DFT results

SevenNet-l3i5 (machine-learned potential) gives BCu6Y2 (space group No. 225) an atomic volume of 15.0 Å³ per atom.